DFT results

| Crystal | Space group | Theory | Result |
|---|---|---|---|
| Ca3Zn2Sb4 | C2/m | r2SCAN+rVV10 | imaginary part of the interband dielectric function at 0.5 eV 22; imaginary part of the interband dielectric function at 0.75 eV 17; imaginary part of the interband dielectric function at 1 eV 19; imaginary part of the interband dielectric function at 1.25 eV 14; imaginary part of the interband dielectric function at 1.5 eV 14; imaginary part of the interband dielectric function at 2 eV 11 |
| PdAuZn4 | C2/m | r2SCAN | resistivity × MFP, worst axis 9.87 ×10⁻¹⁶ Ω m² |
| monoclinic C8H8Cl2CoN2S2 | C2/c, monoclinic | r2SCAN+rVV10 | magnetic moment per atom 0.13 μB/atom |
| Y4MgZn2Al | R-3m | r2SCAN | Y-4d N(E_F) per eV per Y atom 1.33; Zn-3d N(E_F) per eV per Zn atom 0.020; Al-3p N(E_F) per eV per Al atom 0.38 |
| Tb2NiAs2 | P63/mmc | r2SCAN | reflectance at 450 nm 37 %; reflectance at 550 nm 41 %; reflectance at 633 nm 43 %; reflectance at 650 nm 42 % |
| K3Ag2PuBr9 | C2/m | r2SCAN+U | Pu-projected spin moment magnitude from a calculation with spin-orbit coupling 4.22 μB; spin contribution to the total magnetic moment with SOC 3.89 μB per formula unit |
| SmMn(SeO3)2Cl | P-1 | r2SCAN+U | Weiss temperature neglecting the 4f magnetic moments 3.4 K |
| tetragonal Pd4As | P-421c, tetragonal | r2SCAN | imaginary part of the interband dielectric function at 3 eV 10; imaginary part of the interband dielectric function at 5 eV 6.9 |